First-principles data

| crystal | symmetry | case | functional | calculated VBM–CBM gap [eV] |
|---|---|---|---|---|
| tetragonal Zn5S4Se | I-4m2 | +2.4% biaxial strain parallel to (001), zero out-of-plane strain | HSEsol | 2.75 |
| monoclinic Au6In4SnBi | C2/m | -3.6% biaxial strain parallel to (010), zero out-of-plane strain | DFT-r2SCAN | 0.00 |
| monoclinic Au10CdSn | C2 | (001) in-plane biaxial strain of +1.5% | DFT-PBE | 0.00 |
| CrCl3 | - | nanosheet, under an in-plane biaxial strain of +3% | DFT-HSE06 | 3.97 |